DFT results

| compound | symmetry | case | method | result |
|---|---|---|---|---|
| cubic Rb2NaNiF6 | #225 | cobalt-on-nickel substitution, 1 out of 4 | GGA-PBEsol | density of states within about 0.4 eV of the Fermi energy 0.318 states/eV per atom; spin polarisation near the Fermi level 29.62 %; total spin magnetic moment of the cell 6.952 μ_B; maximum local spin moment 3.060 μ_B |
| tetragonal SrNbO3 | - | neutral oxygen monovacancy (4-fold site), 40-atom cell, chemical potentials of the pure elements | r²SCAN | formation energy 6.4 eV |